At the GGA-PBEsol level, the (0 1 0) orthorhombic Ag₂GeSTe₂ surface in Cmc2₁ (d_slab = 3.6 Å) shows a surface formation energy of 0.22 J/m^2. At the HISS+SOC level, the (010) surface of CsOsNO3 in Pnma (7.3 Å film) (remark: doubtful: it includes the strain energy of another functional's geometry) shows a surface formation energy of 0.10 J/m^2. According to GGA-PBEsol, the (0 0 1) triclinic SrCa₃Rh surface in P1̄ (d_slab = 14.1 Å) has a surface formation energy of 0.51 J/m^2. At the GGA-PBEsol level, the (1 0 0) tetragonal U₂Pd₂Sn surface in P4/mbm (d_slab = 3.7 Å) shows a surface formation energy of 1.55 J/m^2. At the HSE06 level, the (100) surface of Na2AgAsS4 in I-4 (3.5 Å film) shows a surface formation energy of 0.18 J/m^2. According to PET-OMAD-S (machine-learned potential), the (1 1 0) tetragonal Ir₃Rh₂ surface in I4/mmm (d_slab = 7.6 Å) has a surface formation energy of 2.96 J/m^2. According to PET-OMat-S (machine-learned potential), the (1 0 0) orthorhombic MoCo₃ surface in Pmmn (d_slab = 4.0 Å) has a surface formation energy of 2.44 J/m^2. According to r²SCAN+rVV10, the (101̄1) rhombohedral Ag₂CuAl₂ surface in R3̄m (d_slab = 9.9 Å) (remark: doubtful: it includes the strain energy of another functional's geometry) has a surface formation energy of 1.24 J/m^2. According to r²SCAN, the (1 0 0) orthorhombic W₂TiVO₈ surface in Imm2 (d_slab = 10.1 Å) (remark: doubtful: it includes the strain energy of another functional's geometry) has a surface formation energy of 0.87 J/m^2. At the PET-OMat-S (machine-learned potential) level, the (1 0 0) tetragonal Ti₃Sb surface in I4/mcm (d_slab = 10.4 Å) shows a surface formation energy of 1.23 J/m^2. According to HISS+SOC, the (001) surface of Zr2MoSi6 in C222 (6.7 Å film) (remark: doubtful: it includes the strain energy of another functional's geometry) has a surface formation energy of 1.95 J/m^2. According to PET-OMat-S (machine-learned potential), the (101̄1) rhombohedral CaSn₂Bi₂ surface in R3̄m (d_slab = 7.7 Å) has a surface formation energy of 0.55 J/m^2. According to r²SCAN, the (0 1 0) orthorhombic Cd₃Se₂Te surface in Imm2 (d_slab = 19.8 Å) has a surface formation energy of 0.37 J/m^2. At the GGA-PBEsol level, the (1 0 0) tetragonal La₂AgSn₂ surface in P4/mbm (d_slab = 11.4 Å) shows a surface formation energy of 1.02 J/m^2. According to HSE06, the (11-20) surface of β-USi2 in P6/mmm (8.0 Å film) (remark: doubtful: it includes the strain energy of another functional's geometry) has a surface formation energy of 0.82 J/m^2. According to r²SCAN+SOC, the (1 1 0) tetragonal Ta₄WMo₅ surface in P4/mmm (d_slab = 9.0 Å) (remark: doubtful: it includes the strain energy of another functional's geometry) has a surface formation energy of 2.98 J/m^2. At the GGA-PBEsol level, the (0 0 1) monoclinic Sc₃Zn₄Al₂ surface in C2/m (d_slab = 7.3 Å) shows a surface formation energy of 1.37 J/m^2. According to GGA-PBEsol, the (1 0 0) tetragonal Sr₂NbO₄ surface in I4/mmm (d_slab = 4.0 Å) has a surface formation energy of 0.89 J/m^2. According to optPBE-vdW, the (112̄0) rhombohedral La₂PtAl surface in R3m (d_slab = 13.6 Å) (remark: doubtful: it includes the strain energy of another functional's geometry) has a surface formation energy of 1.08 J/m^2. At the r²SCAN+rVV10 level, the (100) surface of Nb8Ge in Fmmm (9.2 Å film) shows a surface formation energy of 2.41 J/m^2. At the r²SCAN+rVV10+SOC level, the (1 0 1) tetragonal CaNi₄Sn₂ surface in I4/mcm (d_slab = 8.1 Å) (remark: doubtful: it includes the strain energy of another functional's geometry) shows a surface formation energy of 1.59 J/m^2. At the LDA level, the (1 1 0) tetragonal MgC₂ surface in P4₂/mnm (d_slab = 8.3 Å) (remark: doubtful: it includes the strain energy of another functional's geometry) shows a surface formation energy of 0.94 J/m^2. At the GGA-PBEsol level, the (1 0 0) monoclinic V₅Pd surface in C2/m (d_slab = 17.7 Å) shows a surface formation energy of 3.23 J/m^2. At the HSE06 level, the (0 0 1) orthorhombic TaVB₃ surface in Cmcm (d_slab = 7.6 Å) (remark: doubtful: it includes the strain energy of another functional's geometry) shows a surface formation energy of 3.36 J/m^2.